DFT results

Formula; Symmetry; Functional; n_r2SCAN; r2SCAN birefringence
BaCaTi2O6; Amm2; r²SCAN, on the structure from HSE06, of the electrons alone, at long wavelengths; 2.169; 0.146
ordered Sc0.25Ga0.75N; Cm; r²SCAN, on the structure from HSE06, of the electrons alone, at long wavelengths; 2.401; 0.032
KSbS2; C2/c; r²SCAN, on the structure from HSE06+D3, of the electrons alone, at long wavelengths; 2.367; 0.657
CdAlSbTe; R3m; r²SCAN, on the structure from HSEsol, of the electrons alone, at long wavelengths; 2.982; 0.054
Sn3WO6; P63; r²SCAN, on the structure from r²SCAN+rVV10, of the electrons alone, at long wavelengths; 2.468; 0.115
MgCdGe2P4; I-4; r²SCAN, on the structure from r²SCANh, of the electrons alone, at long wavelengths; 3.075; 0.040
SrZnO2 (strontium zinc oxide); Pnma; r²SCAN, on the structure from HSE06, of the electrons alone, at long wavelengths; 1.971; 0.044
Ba2CuScO4; P4/mmm; r²SCAN, on the structure from r²SCAN, of the electrons alone, at long wavelengths; 2.110; 0.007
Li2W2O7; P-1; r²SCAN, on the structure from r²SCAN, of the electrons alone, at long wavelengths; 1.865; 0.204
SbAsSe3; P21/c; r²SCAN, on the structure from r²SCANh, of the electrons alone, at long wavelengths; 2.774; 0.657